LiVH$_3$ in R$\bar{3}$c, no. 167 was studied in DFT (r2SCAN), where its theoretical density equals 2.43 g/cm^3 and its cohesive energy (E$_{coh}$) equals 2.99 eV/atom.
Within DFT-PBE, Re3Te2S2Cl in P-1 is found to have a theoretical density of 7.09 g/cm^3, an energy relative to competing phases of 12 meV per atom and a cohesive energy (E$_{coh}$) of 4.92 eV/atom.